{"compound": "borosilicate glass (BSG) wet-etch step in which aqueous HF2⁻ cleaves the B–O bond of the model cluster [B(OH)3-OSiH3]⁻", "system": "3 further explicit waters, etchant at 1 mol/L, dissociative path", "method": "ωB97M-V/SMD//B3LYP-D4", "remark": "this method missed its lab check; continuum solvation is poor at so high a charge", "electronic complexation energy (reactant complex minus separated reactants) [kJ mol⁻¹]": -53.1, "electronic energy of the first transition state relative to the separated reactants (B-O breaks and H transfer) [kJ/mol]": -20.5, "electronic energy of the intermediate relative to the separated reactants (with the bond broken and nothing in its place) [kJ/mol]": -65.9, "TS2 electronic energy referenced to the free reactants (B-F bond-forming step) [kJ mol⁻¹]": -33.4, "ΔE_elec of the product complex vs. separated reactants [kJ mol⁻¹]": -64.4}
{"compound": "SiH3(NMe2) adsorbed on bare monoclinic HfO2(001)", "system": "coverage 0.95 per nm², intact", "method": "HSE06-D3//r2SCAN+rVV10", "remark": "not checked against measurements; the surface is metastable, as it has a lower form; at best metastable, as a reacted form is lower in r2SCAN+rVV10; a bond of the surface opens", "E_slab+ads − E_slab − E_ads,free [eV]": -2.31}
{"compound": "isolated neutral Tc–Ir atom pair", "system": "lowest electronic state found, relative to the separate atoms", "method": "scalar-relativistic PBE0", "remark": "not checked against measurements; lacks spin-orbit coupling, which matters here", "interaction energy at a separation of 1.1 Å [eV]": 141.5, "interaction energy at a separation of 1.2 Å [eV]": 84.30, "interaction energy at a separation of 1.3 Å [eV]": 48.97, "interaction energy at a separation of 1.4 Å [eV]": 27.34, "interaction energy at a separation of 1.5 Å [eV]": 14.22, "interaction energy at a separation of 1.6 Å [eV]": 6.393}
{"compound": "ScNi", "space_group": "Pm-3m", "system": "averaged over orientations, single crystal with fully diffuse surfaces", "method": "r2SCAN + a Boltzmann size-effect model", "remark": "not checked against measurements; its bulk resistivity comes from a calculation that missed its lab check", "resistivity at 295 K for a film thickness of 5 nm [uOhm cm]": 15.6, "resistivity at 295 K for a film thickness of 10 nm [uOhm cm]": 11.9, "resistivity at 295 K for a film thickness of 20 nm [uOhm cm]": 9.98, "resistivity at 295 K for a film thickness of 50 nm [uOhm cm]": 8.90}
{"compound": "InGaZnO4 (amorphous)", "system": "Zn atom (bonded to 4 O; to 5 O without the defect; 3.73 Å from the defect) at interstitial H (charge +1; as a hydroxyl; nearest metals Ga at 2.3 Å, In at 2.7 Å, In at 2.8 Å, Ga at 2.8 Å and In at 3.0 Å)", "method": "HSE06 on r2SCAN geometries", "remark": "such values missed their lab check; a learned potential made the glass", "⁶⁷Zn quadrupolar coupling constant C_Q [MHz]": -31.0}
{"compound": "dissociation of adsorbed CHOH into adsorbed HCO and H on the Al/Co-terminated CoAl(110) surface", "method": "optB88-vdW//rev-vdW-DF2", "remark": "the same calculation in rev-vdW-DF2 missed its lab check", "forward barrier Ea,fwd, referenced to the adsorbed reactant [eV]": 0.61}
{"compound": "α-alumina", "system": "Ni_Al center, charge +1", "method": "r2SCAN", "on-site spring constant k_min of nickel in the most compliant direction [eV/Å²]": 34.2, "intermediate principal on-site spring constant k_mid of nickel [eV/Å²]": 36.1, "on-site spring constant k_max of nickel in the direction of greatest stiffness [eV/Å²]": 36.1}
{"compound": "a-In–Ga–Zn–O with cation ratio In:Ga:Zn = 3:1:1", "system": "O atom (bonded to 3 In; 2.88 Å from the defect) at interstitial H (charge +1; as a hydroxyl; nearest metals Zn at 2.4 Å, In at 2.6 Å, Ga at 2.7 Å, In at 3.1 Å and In at 3.1 Å)", "method": "HSE06 on r2SCAN geometries", "remark": "such values missed their lab check; a learned potential made the glass", "nuclear quadrupole coupling constant C_Q of ¹⁷O [MHz]": 5.12}
{"compound": "thiophene adsorbed on α-cristobalite SiO2(101) with 4.9 single silanols per nm²", "system": "coverage 0.61 per nm², intact", "method": "r2SCAN+rVV10", "E_def,surf [eV]": 0.09, "deformation energy of the adsorbate [eV]": 0.00, "interaction energy of the strained adsorbate and surface in the distortion/interaction analysis [eV]": -0.64, "nonlocal dispersion contribution to the adsorption energy [eV]": -0.23}
{"compound": "P42/nmc-phase HfO2 whose cation sites are 3.12% Ba and whose O sites are 1.56% vacant, the vacancies compensating the dopant", "system": "clamped to the polar phase's (111) plane at 0% biaxial strain, in its own lowest orientation, one quasi-random Hf31BaO63 cell", "method": "PBEsol", "remark": "not checked against measurements; the tetragonal cell is distorted, and is tetragonal only on average", "pseudocubic short-axis length [angstrom]": 5.089, "middle pseudocubic lattice parameter [angstrom]": 5.096, "largest of the three pseudocubic cell lengths [angstrom]": 5.115}
{"compound": "oxygen vacancy in amorphous In–Ga–O (In:Ga = 3:1)", "system": "180-atom sample no. 8, Fermi level at the conduction band minimum, against ½O2", "method": "HISS", "remark": "a learned potential made the glass; not checked against measurements; corrected for the glass's own relaxation", "ΔEf of the most stable configuration among the sites, q = +2 [eV]": 1.98}
{"compound": "diamond cubic silicon", "system": "(O_i–Se_Si) defect complex, charge 0", "method": "r2SCAN", "remark": "such values missed their lab check; one k-point can split like atoms by about 0.3 eV; the frozen core may make Si's shifts 10 to 20% too large", "Si 2p EB(defective) − EB(pristine) in the initial-state picture for an atom 1.5 Å from the defect centre [eV]": 1.14, "initial-state Si 2p core-level shift (CLS) in binding energy vs. pristine bulk, mean over 3 atoms 3.0 Å from the defect centre [eV]": 0.40, "initial-state Si 2p core-level shift (CLS) in binding energy vs. pristine bulk, mean over 2 atoms 3.3 Å from the defect centre [eV]": 0.05, "mean Si 2p BE shift vs. defect-free bulk in the initial-state approximation (2 atoms 3.6 Å from the defect centre, lower-valued of 2 groups at this distance) [eV]": 0.10, "initial-state Si 2p core-level binding energy shift relative to the pristine crystal for an atom 3.6 Å from the defect center (higher value of 2 inequivalent site types at that distance) [eV]": 0.51, "initial-state Si 2p core-level shift (CLS) in binding energy vs. pristine bulk, mean over 2 atoms 3.8 Å from the defect centre [eV]": -0.14}
{"compound": "B(H3SiO4)(OH)3⁻ (aq)", "system": "tetrahedral, singlet, ligand bound by 1 O, protonated at O ×3; ligand, in any protonation state: silicate", "method": "ωB97M-V/SMD//B3LYP-D4 with 12 explicit outer waters", "total IAO charge of the explicit outer hydration shell [e]": -0.14}
{"compound": "Sc3Rh5B2", "space_group": "P4/mbm, #127", "system": "r2SCAN structure", "method": "PBEsol", "average Fermi velocity [×10⁵ m/s]": 4.72}
{"compound": "a-WO3 surface (4.1 OH nm⁻²) representing the native oxide of tungsten", "system": "reaction Mo(C6H6)2 → Mo(C6H6)* + C6H6, 1.46 nm² cell", "method": "r2SCAN+rVV10", "remark": "this method missed its lab check on barriers; a lower path may exist; a structure isn't fully relaxed; from a constrained structure, not a true saddle; may be too low, as electrons probably enter the slab's coarsely sampled conduction band; one patch of a glass that a learned potential made", "ETS relative to the separated reactants [eV]": -0.28}
{"compound": "elementary step SiCl3N(CH3)2* + * → SiCl2N(CH3)2* + Cl* on NbSi2(10-12) with Si termination", "method": "RPBE//rev-vdW-DF2", "apparent activation barrier, referenced to the gas-phase reactant [eV]": 1.30}
{"compound": "reaction Co(Cp)* → Co(cyclo[CCHCHCHCH])* + H* on Co(0001)", "method": "RPBE//rev-vdW-DF2", "remark": "this method puts whole depositions too far uphill", "energy change of the surface reaction, each species adsorbed on its own [eV]": 0.84}
{"compound": "gaseous CoF2", "system": "10 Pa in 100 Pa of N2", "method": "unimolecular rate theory on ωB97M-V//PBE0-D3(BJ)", "remark": "this method missed its lab check on main-group rates; spin-contaminated", "log10(k_max / s⁻¹) for total one-step unimolecular decomposition at 100 °C, with k_max an upper bound": -60.7, "log10(k_max / s⁻¹) for total one-step unimolecular decomposition at 200 °C, with k_max an upper bound": -45.5, "log10(k_max / s⁻¹) for total one-step unimolecular decomposition at 300 °C, with k_max an upper bound": -35.7, "log10(k_max / s⁻¹) for total one-step unimolecular decomposition at 400 °C, with k_max an upper bound": -28.8}
{"compound": "amorphous In-Zn oxide (In:Zn = 5:1)", "system": "O atom (bonded to 3 In and 1 Zn at 2.04 to 2.13 Å), defect-free, quenched sample 1", "method": "HSE06 on r2SCAN geometries", "remark": "such values missed their lab check; a learned potential made the glass", "nuclear quadrupole coupling constant C_Q of ¹⁷O [MHz]": -3.21}
{"compound": "bare NiAl(110)", "system": "C atom (bonded to 3 H and Al) of intact adsorbed AlMeCl2, coverage 1.08 per nm²", "method": "r2SCAN+rVV10", "d_C-H [angstrom]": 1.09, "d_C-Al [angstrom]": 1.94, "z − z(top heavy atom of the adsorbate-free surface) [angstrom]": 3.5}
{"compound": "Ir(111) slab with a p(2×2) array of O adatoms in threefold fcc positions (¼ monolayer)", "system": "N atom (bonded to 2 C and Si; one of 3 alike) of intact adsorbed SiH(NMe2)3, coverage 0.98 per nm²", "method": "RPBE ΔSCF on r2SCAN+rVV10 geometries", "remark": "not checked against measurements; at best metastable, as a reacted form is lower", "N 1s core-level shift (CLS) referenced to N with 2 C and one Si as bonded neighbors in the free SiH(NMe2)3 molecule, corrected by adding the work function of the adsorbate-free surface [eV]": 0.34}
{"compound": "anatase (titanium dioxide)", "system": "La_Ti center", "method": "HSE06", "remark": "less sure for a partly filled d or f shell; the host's gap is unsure; not checked against measurements", "(1-/3+) charge transition level above the VBM [eV]": 1.21, "(1-/3+) charge transition level below the CBM [eV]": 2.47}
{"compound": "dissociative electron ionisation of an isolated MoOCl3 molecule giving neutral MoCl3, O⁺ and 2 outgoing electrons", "method": "r2SCAN-D4//ωB97X-D3(BJ)", "remark": "not checked against measurements", "thermochemical reaction threshold ΔE(0 K) [eV]": 19.99}
{"compound": "surface-bound Al(CH3CH(CH2)CH3)Cl2 on IrAl (110), Al/Ir-terminated", "method": "rev-vdW-DF2", "remark": "this method missed its lab check on binding energies", "free energy of adsorption with harmonic vibrational contributions at 200 °C and 10 Pa [eV]": -0.75, "free energy of adsorption with harmonic vibrational contributions at 300 °C and 10 Pa [eV]": -0.47, "free energy of adsorption with harmonic vibrational contributions at 400 °C and 10 Pa [eV]": -0.18}
{"compound": "conversion of the ring species cyclo[C(CH2CH3)CH2CH2CH2CH]* to cyclo[C(CH2CH3)CH2CH2CHCH]* with release of H* onto Ni(111)", "method": "optB88-vdW//rev-vdW-DF2", "remark": "not checked against measurements", "energy change of the surface reaction, each species adsorbed on its own [eV]": -0.24}
{"compound": "a-In–Ga–Zn–O with cation ratio In:Ga:Zn = 4:2:3", "system": "Ga atom (with a share of the trapped electrons; neighbours O at 1.85, 1.90 and 1.95 Å; nearest metal In at 2.61 Å; 2.29 Å from the defect) at interstitial H (charge -1; as a hydroxyl; nearest metals Zn at 2.3 Å, Ga at 2.3 Å, Zn at 2.6 Å, Zn at 2.7 Å and In at 2.7 Å)", "method": "r2SCAN", "remark": "such values missed their lab check; a learned potential made the glass; metals trap two of the electrons, and in HSE06 such forms are almost never as stable as charge +1; the sign means little, as η is near 1", "gallium-71 quadrupolar coupling C_Q [MHz]": -19.3, "electric field gradient asymmetry parameter": 0.95}
{"compound": "formation of [Ni(C6H5O7)(H2O)3]⁻ from [Ni(H2O)6]²⁺ and C6H5O7³⁻ with release of 3 H2O in aqueous solution", "system": "ligand, in any protonation state: citrate", "method": "PBE0-D3(BJ)/SMD//B3LYP-D4 with no outer waters", "remark": "the same calculation in ωB97M-V/SMD missed its lab check; the method's mean absolute error on like measurements is 8.8 log units", "log10 of the complex formation constant at 25 °C": 22.9}
{"compound": "elementary step AlHI2* + * → AlI2* + H* on Al3Ta(110) with Al termination", "method": "rev-vdW-DF2", "remark": "this method puts whole depositions too far uphill", "energy change of the surface reaction, each species adsorbed on its own [eV]": 0.67}
{"compound": "H-covered AlN(10-10) at a coverage of 6.5 H atoms/nm², starting from the clean surface", "system": "0.93 nm² cell", "method": "r2SCAN+rVV10", "mean Bader charge before modification of surface Al bonded to 1 H of the added atoms [e]": 2.43, "mean atoms-in-molecules (AIM) Bader charge after the modification for surface Al having 1 added H in its coordination shell [e]": 2.45, "mean d(Al–N) of intact back bonds, pre-modification, surface Al receiving 1 added H [angstrom]": 1.810, "post-modification average Al–N back-bond distance (unbroken bonds) at surface Al sites with 1 added H [angstrom]": 1.903}
{"compound": "4H-silicon carbide", "system": "F_i center, 4H polytype, charge +1, Cs symmetry, atom: the defect's F, with 1 C and 1 Si as neighbours", "method": "r2SCAN", "bond angle θ(C-F-Si) [°]": 150}
{"compound": "a-In–Ga–Zn–O with cation ratio In:Ga:Zn = 5:1:3", "system": "H atom (of a hydroxyl; nearest O at 0.982 and 1.88 Å; its O has In at 2.20 Å (which has 6 O), In at 2.29 Å (5 O)) at interstitial H (charge -1; as a hydroxyl; nearest metals In at 2.5 Å, In at 2.6 Å, In at 2.6 Å, In at 2.7 Å and Zn at 3.4 Å)", "method": "HSE06 on r2SCAN geometries", "remark": "such values missed their lab check, which had only other elements; a learned potential made the glass; it may ionize in a larger cell; metals trap two of the electrons, and in HSE06 such forms are almost never as stable as charge +1; includes a lasting rearrangement of the glass", "nuclear quadrupole coupling constant C_Q of ²H [MHz]": 0.244, "electric field gradient asymmetry parameter": 0.08}
{"compound": "unsupported (110) nanosheet comprising 16 cationic layers of m-ZrO2 (P21/c)", "system": "bare", "method": "r2SCAN+rVV10", "remark": "not checked against measurements", "mean bond distance from surface O to its 2 nearest-neighbor cations [angstrom]": 1.99, "mean net Bader charge of surface O coordinated to 2 metal atoms [e]": -1.25, "mean bond distance from surface O to its 3 nearest-neighbor cations [angstrom]": 2.12, "mean net Bader charge of surface O coordinated to 3 metal atoms [e]": -1.32}